Calculated properties

Ti3Ru2Pt (P4/mmm), (110) surface, 8.8 Å film | r2SCAN | ⟨d$_{NN}$⟩: 2.562 Å | z$_{max}$ − z$_{min}$ of the slab's atomic positions: 6.778 Å | minimum interatomic distance: 2.424 Å
Li$_2$AgPSe$_4$ (No. 121) | HSE06 | computed energy band gap: 2.38 eV
CaZn$_4$Ge$_3$ (No. 123), point defect Vac$_{Ge}$ (q = 0) (8-fold site), 32-site supercell, all Δμ = 0 relative to the elemental phases | MACE-MPA-0 (machine-learned potential) | defect formation enthalpy ΔH$_f$: 0.44 eV
Na$_2$SrCoO$_4$ (No. 82) | HISS | max. atomic spin moment m$_s$: 2.337 Bohr magnetons
La$_3$CuO$_6$, thin film exposing the (110) face, slab thickness of about 10 Å, indexed in the ordered cell, O atoms nearest the surface replaced with S | HSE06 | computed energy band gap: 1.45 eV
Mg$_2$AgInS$_4$(010) (No. 8), film thickness 6.1 Å | HSE06 | computed energy band gap: 2.08 eV
Rh3Se8 (R-3), Ni substituting for Rh, 1 in 9 | vdW-DF-cx | N(E) within ~0.4 eV of E$_F$: 0.296 states/eV per atom | spin polarization near E$_F$: -2.33 % | cell spin magnetic moment: 1.204 Bohr magnetons | max. atomic spin moment m$_s$: 0.647 Bohr magnetons
Sc$_2$Rh$_6$B (No. 225) | MACE-MPA-0 (machine-learned potential) | volume per atom: 14.4 Å³/atom
Cu$_2$CdSiS$_2$Se$_2$ (No. 42) | PBEsol | m$_h$* (harmonic average over directions): 0.386 m_0 | Voigt–Reuss–Hill shear modulus: 27.69 GPa | VRH Young's modulus: 74.17 GPa | Poisson's ratio (Voigt–Reuss–Hill average): 0.339 | longitudinal sound speed in the polycrystalline material: 4.758 km s⁻¹
Rb$_3$FeO$_3$ (No. 12), point defect Sn$_{Fe}$, 1/6 substitution | HSE06 | a: 7.474 Å | length of lattice vector b: 11.67 Å | c: 6.853 Å | mean distance between the dopant and its 4 nearest neighbours: 2.060 Å | change in average atomic volume: 1.891 %
B2 rhodium aluminide | r2SCAN | a: 2.977 Å | D$_{calc}$: 8.171 g/cm3 | ⟨d$_{NN}$⟩: 2.579 Å | mean bond length at the Rh site for 8-fold coordination: 2.579 Å [expt.: a = 2.986 Å (CsCl type), density = 8.1 g/cm³ (X-ray)]
Na$_2$Mn$_3$Cl$_8$ (No. 166) | MN15 | computed max. energy gap near E$_F$: 6.670 eV | computed highest occupied to lowest unoccupied eigenvalue gap: 6.670 eV | max. atomic spin moment m$_s$: 4.581 Bohr magnetons
TiMoPd (No. 129) | r2SCAN-L | N(E) within ~0.4 eV of E$_F$: 0.685 states/eV per atom
Ca$_2$AgGaN (No. 11) | BEEF-vdW | N(E) within ~0.2 eV of E$_F$: 0.320 states/eV per atom
melilite-type distrontium zinc disilicate, point defect Mg$_{Zn}$, 1/4 substitution | r2SCAN | substitutional energy: -2.71 eV
LaNbPO(100) (No. 129), film thickness 10.0 Å | r2SCAN | N(E) within ~0.2 eV of E$_F$: 0.465 states/eV per atom